{"compound": "reaction Ru(C6H6)(chd)* → Ru(cyclo[CH2CHCHCHCHCH])(C6H6)* + H* on Ru(0001) precovered with 7.5 H per nm²", "system": "1.59 nm² cell, chd: 1,3-cyclohexadiene", "method": "RPBE//rev-vdW-DF2", "coverage-induced shift of the transition-state energy from its clean-surface value, both relative to the gas phase [eV]": 0.10}
{"compound": "reaction Rh(acac)3* → Rh(CH3C(O)CHC(CH2)O)(acac)2* + H* on Rh(111) precovered with 15.9 Si per nm²", "system": "1.57 nm² cell, acac: acetylacetonate", "method": "r2SCAN+rVV10//rev-vdW-DF2", "remark": "the same calculation in rev-vdW-DF2 missed its lab check on clean surfaces' barriers; the slab's lower magnetic state isn't used; it binds differently on the clean surface; the clean surface's cell may differ in width", "coverage-induced shift of the transition-state energy from its clean-surface value, both relative to the gas phase [eV]": 3.84}